Computed values

Crystal  Symmetry  Case  Theory  Remark  Surface energy per unit area [J/m²]  observed
CoPt2Ni  Pmmm  (110) surface, 6.4 Å film  MACE-MPA-0 (machine-learned potential)  -  1.7  -
In2GaAl2Sb5  Imm2  (100) surface, 4.5 Å film  DFT-LDA  doubtful: it includes the strain energy of another functional's geometry  0.5  -
tetragonal Co2KSbAs  I4mm  (100) surface, 3.8-Å-thick slab  DFT (PBEsol)  -  1.1  -
orthorhombic NiSb2  Pnnm  (010) surface, 9.6-Å-thick slab  r2SCAN meta-GGA  doubtful: it includes the strain energy of another functional's geometry  0.8  -
C49 HfSi2  Cmcm  (001) surface, 5.5 Å film  r2SCAN meta-GGA  doubtful: it includes the strain energy of another functional's geometry  1.7  -
cubic NiAs2  Fm-3m  (111) surface, 16.7-Å-thick slab  DFT (PBEsol)  -  0.7  -
rock-salt PbSe  Fm-3m  (001) surface, 15.4 Å film  DFT (PBE)  doubtful: it includes the strain energy of another functional's geometry  0.2  -
cubic Ti  Fm-3m  (111) surface, 14.2-Å-thick slab  DFT (PBEsol)  doubtful: it includes the strain energy of another functional's geometry  2.0  Ti (phase not stated): mean surface energy 1.69 J/m² (at melting point)
fluorite-type Al2Pt  Fm-3m  (110) surface, 12.6-Å-thick slab  PET-MAD-S 1.6 (machine-learned potential)  -  1.4  -
BaSrZnAs2  P3m1  (11-20) surface, 6.6 Å film  DFT (PBEsol)  -  0.5  -
Al3Co  Pm-3m  (111) surface, 8.6 Å film  SevenNet-0 (machine-learned potential)  -  0.6  -
W  -  (111) surface, 3.6-Å-thick slab  DFT (PBEsol)  -  3.9  W (Im-3m): mean surface energy 2.9 J/m² (crystal-vapor)